Zr3VCN (Imm2) by r²SCAN -> formation enthalpy -0.91 eV atom⁻¹
Sc3MgGa2 (P4/mmm, #123) by HSEsol -> density of states N(E) averaged over approximately EF ± 0.2 eV 0.418 states/eV per atom
BaTiAs2O8 (C2/m, #12) by r2SCAN+D3(BJ)-ATM (remark: without LO-TO splitting) -> highest-frequency Γ mode without LO–TO splitting 947 cm⁻¹
WPt (Pmma, #51) by PET-OMAD-S (machine-learned potential) -> polycrystalline shear modulus in the Voigt-Reuss-Hill approximation 147.1 GPa, polycrystalline Young's modulus (Hill) 380.6 GPa, ν_VRH 0.293, longitudinal wave velocity of the polycrystalline aggregate 4.906 km s⁻¹, S-wave velocity of the polycrystalline material 2.653 km s⁻¹, θD from elastic constants 357.1 K
RbK4CuO2Se (P4/mmm, #123) by r²SCAN -> formation enthalpy -1.24 eV atom⁻¹
CrZrAs2 (P-3m1, #164) by r2SCAN+rVV10 -> formation enthalpy -0.87 eV atom⁻¹
sinoite (Si2N2O) by GW (G0W0@PBEsol) -> computed band gap Eg 7.14 eV
MgCu2SiSe4 (Pmn21), +2.4% uniaxial strain along [010], other dimensions held by DFT-LDA -> strain energy 3.823 meV per atom, σ (uniaxial, tension positive) 2.409 GPa
GaAlN2 (P3m1, #156) by r²SCAN -> relative total energy (P-4m2 phase taken as zero) -7.58 meV per atom
AgGaCl3Br (P1, #1) by GGA-PBEsol -> εs 5.4
Au2Pd2SnSb (I4mm) by SevenNet-l3i5 (machine-learned potential) -> formation enthalpy -0.27 eV atom⁻¹
In3AlAs2P2 (Cmm2, #35) by r²SCAN -> formation enthalpy -0.45 eV atom⁻¹
K2NaLiCu4Se4 (C2/m, #12) by r2SCAN+D3(BJ) -> volume per atom 20.4 Å^3/atom
Zn7Se6Te (R3m, #160) by GGA-PBEsol -> volume per atom 23.1 Å^3/atom
Zr2TiPt3GeSi2 (Imm2, #44), [010], [001] shear strain component = +0.75% by HSE -> computed band gap Eg 1.67 eV
SrSc2O4 (Pnma) by r²SCAN -> maximum phonon frequency at Γ (simulation cell) 644.7 cm⁻¹